DFT results

| Compound | Symmetry | Case | Theory | Remark | Result |
|---|---|---|---|---|---|
| CaZnO2 | Pnma | - | vdW-DF-cx | doubtful: it includes the strain energy of another functional's geometry | formation energy -2.44 eV atom⁻¹ |
| KNa$_2$O$_3$PS | Cm, #8 | substitutional Cl impurity at the S site, 1 in 4 | WC | - | computed electronic gap between occupied and empty levels 1.000 eV |
| Cd$_2$LaMg$_4$Y | P4/mmm, #123 | - | SevenNet-0 (machine-learned potential) | - | formation energy -0.17 eV atom⁻¹ |
| Mg2Zn4SeTe5 | P3m1 | neutral Zn-on-Mg antisite (site 1 of 2), 36-atom cell, from the pure elements | DFT-LDA | doubtful: it includes the strain energy of another functional's geometry | E$_f$ 1.26 eV |
| Ba2Ir2SnSi | P4mm | neutral Si vacancy, 24-atom cell | GGA-PBEsol | - | mean radial displacement of the defect's first coordination shell (positive outward) -0.080 Å; largest host-atom relaxation distance 0.182 Å |
| Mg2ZnN2 | I4/mmm | (110) surface, 6.6 Å film | rev-vdW-DF2 | - | computed minimum vertical band gap 1.043 eV |
| Mg2Cd3SSe4 | R3m | - | HISS | - | computed minimum vertical band gap 2.409 eV; hole eff. mass (directional harmonic avg.) 0.449 m₀ |
| AlGaPtSc | Cmc2$_1$, #36 | substitutional Cd impurity at the Al site, 1 in 8 | PET-OMat-S (machine-learned potential) | - | substitutional energy 1.18 eV |
| NbIr | - | (101) film, about 9 Å thick, with V for the outermost Nb | HSE06 hybrid DFT | doubtful | work function Φ 4.38 eV |
| CaLi$_4$Sb$_2$ | R$\bar{3}$m, #166 | (11$\bar{2}$0) surface plane, 9.3 Å film | GGA-PBEsol | - | computed VBM–CBM gap 0.98 eV |
| Ag$_2$Pd$_9$Pt | P4/mmm, #123 | neutral Ag-on-Pd antisite (site 2 of 4), 24-atom cell | r2SCAN meta-GGA | doubtful: the cell, or its vacuum, may be too small for this result | mean radial displacement of the defect's first coordination shell (positive outward) 0.010 Å |
| Sc3PdGa2 | P4/mmm | (101) surface, 12.6 Å film | GGA-PBEsol | - | work function Φ 3.47 eV |
| alpha-MoB2 | P6/mmm | neutral Mo vacancy, 24-atom cell | r2SCAN meta-GGA | - | mean radial displacement of the defect's first coordination shell (positive outward) -0.044 Å; largest host-atom relaxation distance 0.047 Å |
| Co$_2$Mo | - | film, in (001) orientation,, about 8 Å thick ({0001} on the underlying hexagonal axes) | PBEsol+DMFT | - | largest screened d-shell local moment in the paramagnetic phase 0.433 μB; largest unscreened (instantaneous) d-shell local moment 1.819 μB; mass enhancement factor 1.607 |
| HfO$_4$V | P2/c, #13 | - | GGA-PBEsol | - | formation energy -2.95 eV atom⁻¹ |
| Fe$_3$Pt$_4$Ti$_2$ | C2/m, #12 | (001) surface plane, 23.0 Å film | HSE06 hybrid DFT | - | average DOS within approximately ±0.2 eV of the Fermi level 0.363 states/eV per atom; near-E$_F$ spin polarization -0.61 %; max. atomic spin moment m$_s$ 3.515 μB |
| CaBi2F8 | I4/mmm | - | PBEsol+D3(BJ) | doubtful | hole eff. mass (directional harmonic avg.) 3.934 m₀ |
| AgSn$_3$Zr$_5$ | P6$_3$/mcm, #193 | substitutional Ga impurity at the Sn site, 8.33% Ga | GGA-PBEsol | - | average DOS within approximately ±0.4 eV of the Fermi level 0.716 states/eV per atom |
| Ba$_2$Nb$_4$O$_{15}$Pb$_2$Sr | P3m1, #156 | - | r2SCAN meta-GGA | - | cell volume per atom 13.9 A^3/atom |
| S$_2$Se$_2$SnW | - | substitutional Te impurity at the Se site (2-fold site) in a sheet, 8.33% Te | BEEF-vdW | doubtful | work function Φ 5.94 eV |
| MgRhRuZr | P4mm, #99 | neutral Ru-on-Mg antisite, 32-atom cell, from the pure elements | SevenNet-0 (machine-learned potential) | - | E$_f$ 1.53 eV |
| BiGaPt$_2$Zr$_2$ | I$\bar{4}$2d, #122 | (110) surface plane, 8.9 Å film | MS0 | - | computed VBM–CBM gap 0.00 eV |
| AlS | Fm$\bar{3}$m, #225 | - | DFT-LDA | - | computed VBM–CBM gap 0.00 eV |
| LiLuTe$_2$ | R$\bar{3}$m, #166 | - | PET-OMAD-S (machine-learned potential) | - | polycrystalline shear modulus in the Voigt-Reuss-Hill approximation 18.06 GPa; E$_{Hill}$ 45.95 GPa; C$_{11}$ 55.41 GPa; C$_{12}$ 21.00 GPa; C$_{13}$ 22.71 GPa; C$_{33}$ 58.80 GPa |
| S$_2$Zr | C2/m, #12 | neutral Zr-site vacancy (site 1 of 2), 36-atom cell, S-rich | r2SCAN meta-GGA | - | E$_f$ 3.21 eV |
| Ir$_2$Sc$_3$Sn | P4/mmm, #123 | neutral Sn-on-Ir antisite, 24-atom cell, from the pure elements | optPBE-vdW | doubtful: it includes the strain energy of another functional's geometry | E$_f$ 1.83 eV |
| CsCl-type InRh | Pm$\bar{3}$m, #221 | substitutional Ga impurity at the In site, 1 in 16 | r2SCAN+SOC | - | substitutional energy -0.11 eV |
| Al$_3$As$_2$GaN$_2$ | Pm, #6 | substitutional Zn impurity at the Al site (site 1 of 3), 1 in 12 | WC | doubtful: it includes the strain energy of another functional's geometry | substitutional energy 1.04 eV |
| KMg2Cd2As3 | R-3m | neutral Ar interstitial, 32-atom cell | r2SCAN meta-GGA | - | largest host-atom relaxation distance 0.538 Å |
| Al$_3$Co$_2$PdZr$_3$ | P31m, #157 | neutral Al-on-Co antisite, 27-atom cell, from the pure elements | HSE06 hybrid DFT | doubtful: it includes the strain energy of another functional's geometry | E$_f$ -0.66 eV |
| Co$_8$N | Fm$\bar{3}$m, #225 | (111) surface plane, 12.3 Å film | HISS | doubtful: the run may have ended in a false, metastable or unconverged electronic or spin state | magnetic moment per atom 1.67 μB/atom |
| NiAs-type CuSn | - | substitutional Re impurity at the Sn site, 1 in 16 | PET-OMat-S (machine-learned potential) | - | substitutional energy 3.36 eV |